Calculated properties

Within DFT-r2SCAN, the rhombohedral Ba2MgC6O6N6(01-12) surface (R-3, rhombohedral) (outermost layer O (out of CO), subsurface Ba, C (out of CO) and N) is found to have a filled surface states above valence top of 0.59 eV and a tensile surface stress averaged over directions of 1.5 N/m.
Within DFT-r2SCAN, the (111) surface of BaCaGaF7 (P2/c) (ending in 4 F over 3 F) is found to have a filled surface states above valence top of 0.47 eV, an empty surface states below conduction bottom of 0.27 eV and a tensile surface stress averaged over directions of 0.8 N/m.
Within r2SCAN+rVV10, the (010) surface of Bi(HSeO3)(SeO3) (Cmc21) (ending in O over H) is found to have a filled surface states above valence top of 0.20 eV, an empty surface states below conduction bottom of 0.25 eV and a tensile surface stress averaged over directions of 0.5 N/m.
Within DFT-r2SCAN, the triclinic LuMoO4Br(001) surface (P-1, triclinic) (outermost layer O, subsurface Br and Mo) is found to have a filled surface states above valence top of 0.39 eV and a tensile surface stress averaged over directions of 0.3 N/m.
The (010) surface of MnSO3·3H2O (P21/c) (ending in O (out of O2H) over H, H, OH (out of O2H) and S) was studied in r2SCAN+U+rVV10, where its filled surface states above valence top equals 0.18 eV, its empty surface states below conduction bottom equals 0.77 eV and its tensile surface stress averaged over directions equals 0.4 N/m.
The (11-20) surface of LiNbO3-type ZnSnO3 (R3c) (ending in O over O and O) was studied in DFT-r2SCAN, where its filled surface states above valence top equals 0.57 eV and its tensile surface stress averaged over directions equals 1.0 N/m.
A (100) slab of cubic LaY3O6 (lanthanum yttrium oxide) (Ia-3, cubic) (outermost layer half a layer of O, subsurface half a layer of Y, Y, 2 O, half a layer of O and 2 O) was studied in DFT-r2SCAN, where its filled surface states above valence top equals 0.62 eV, its empty surface states below conduction bottom equals 0.53 eV and its tensile surface stress averaged over directions equals -0.1 N/m.
Within DFT-r2SCAN, the (10-10) surface of K3NaP2O6F2 (P-3m1) (ending in half a plane of KNa over 2 O) is found to have a filled surface states above valence top of 0.12 eV and a tensile surface stress averaged over directions of -0.1 N/m.
A (11-1) slab of monoclinic BaSiO3 (barium metasilicate) (C2/c, monoclinic) (outermost layer O (out of SiO), subsurface O, Si (out of SiO) and O) was studied in DFT-r2SCAN, where its filled surface states above valence top equals 0.76 eV, its empty surface states below conduction bottom equals 0.27 eV and its tensile surface stress averaged over directions equals 0.0 N/m.
Within DFT-r2SCAN, the olivine-type dicalcium germanate(100) surface (outermost layer Ca, subsurface 2 O) is found to have a filled surface states above valence top of 0.14 eV, an empty surface states below conduction bottom of 0.36 eV and a tensile surface stress averaged over directions of -1.0 N/m.
Within DFT-r2SCAN, a (110) slab of cubic Cs2B12H12 (caesium dodecaborate) (Fm-3, cubic) (outermost layer H, subsurface 2 H, B and B2H2) is found to have a filled surface states above valence top of 0.39 eV and a tensile surface stress averaged over directions of 0.0 N/m.
The (001) surface of MgMnSe2 (P-4m2) (ending in half a plane of Mg over Se) was studied in r2SCAN+rVV10, where its filled surface states above valence top equals 0.95 eV and its tensile surface stress averaged over directions equals -1.1 N/m.
Within DFT-r2SCAN, a (10-10) slab of trigonal BaCaMgF6 (barium calcium magnesium fluoride) (P-31c, trigonal) (outermost layer Ca (out of CaMg), subsurface 2 F, 2 F, Mg (out of CaMg) and 2 F) is found to have a filled surface states above valence top of 0.63 eV and a tensile surface stress averaged over directions of 0.2 N/m.
the orthorhombic Ba(NO3)Cl(001) surface (Pnma, orthorhombic) (outermost layer Cl, subsurface Ba) was studied in DFT-r2SCAN, where its filled surface states above valence top equals 0.49 eV and its tensile surface stress averaged over directions equals 0.4 N/m.
the orthorhombic ordered Sc0.5Al0.5N(010) surface (Pmc21, orthorhombic) (outermost layer ScN, subsurface Al) was studied in DFT-r2SCAN, where its filled surface states above valence top equals 0.21 eV, its empty surface states below conduction bottom equals 1.25 eV and its tensile surface stress averaged over directions equals 1.3 N/m.
A (101) slab of tetragonal CaCu2O4 (calcium copper oxide) (I41/a, tetragonal) (outermost layer half a layer of Cu, subsurface Ca) was studied in DFT-r2SCAN, where its filled surface states above valence top equals 0.69 eV and its tensile surface stress averaged over directions equals -0.1 N/m.